DFT results

crystal & space group & case & functional & remark & formation enthalpy [eV per atom] & expt. \\
\hline
SrPtTl6 & P4/mmm & - & AM05 & doubtful: it includes the strain energy of another functional's geometry & -0.1 & - \\
Sr5Cu & P4/mmm, No. 123 & - & r²SCAN & - & 0.1 & - \\
Cs2KSnOF5 & I4mm & - & MS2 & doubtful: it includes the strain energy of another functional's geometry & -2.5 & - \\
InSbS2 & C2/m, No. 12 & - & HSE06 & doubtful: it includes the strain energy of another functional's geometry & -0.4 & - \\
AgAu3In4O8 & R-3m, No. 166 & - & BLYP & doubtful: it includes the strain energy of another functional's geometry & -1.0 & - \\
Ti6SnBi2 & P-62m, No. 189 & - & mBEEF & - & -0.2 & - \\
FePt4AgGa2 & P4/mmm & - & LDA & not the ground state; doubtful: it includes the strain energy of another functional's geometry & -0.3 & - \\
Y4BiSbS4 & P4/mmm, No. 123 & - & GGA-PBEsol & - & -1.4 & - \\
rutile-type SiO2 & - & - & MACE-MPA-0 (machine-learned potential) & - & -2.8 & formation enthalpy = -3.0207 eV/atom (stishovite, 298 K) \\
Ti4CrC2N3 & R3m, No. 160 & - & r²SCAN & doubtful: it includes the strain energy of another functional's geometry & -1.4 & - \\
ordered InSe0.5S0.5 & P-6m2, No. 187 & - & rev-vdW-DF2 & - & -0.5 & - \\
Ta2HfVC3 & Cm & - & LAK & doubtful: it includes the strain energy of another functional's geometry & -0.7 & - \\
InFeIr2 & Pm-3m & - & MACE-MPA-0 (machine-learned potential) & - & 0.0 & - \\
YCoRuGe2 & I-4m2, No. 119 & - & RPA@r2SCAN & - & -0.6 & - \\
Ta3SnC4 & Pm, No. 6 & - & LAK & doubtful: it includes the strain energy of another functional's geometry & 0.6 & - \\
Sr4Sb2Se & I4/mmm, No. 139 & - & LDA & - & -1.3 & - \\
ordered CdS0.5Se0.25Te0.25 & P-4m2, No. 115 & - & GGA-PBEsol & - & -0.5 & - \\
Hf2PdN & Cmcm, No. 63 & - & GGA-PBEsol & - & -1.3 & - \\
ScTi5N6 & C2/m & - & GGA-PBEsol & - & -2.0 & - \\
LiAgPbSe2 & P2/c, No. 13 & - & PET-OMat-S (machine-learned potential) & - & -0.6 & - \\
FeRh4Zn2Sn & P4/mmm & - & MACE-MPA-0 (machine-learned potential) & - & -0.4 & - \\
BaPbSn2O6 & Amm2 & - & GGA-PBEsol & - & -1.9 & - \\
Al2Ga2BP5 & R3m, No. 160 & R3m order with 14% unlike pairs & HSE06 & - & -0.4 & - \\
BiTl2FeO6 & R3, No. 146 & - & HSE06 & not the ground state & -0.9 & - \\